{"formula": "Sr2CuO2Cl", "sg": "R-3m", "case": "element: Cu", "xc": "r2SCAN, harmonic", "root-mean-square displacement of Cu along one axis at 298 K by r2SCAN [Å]": 0.113}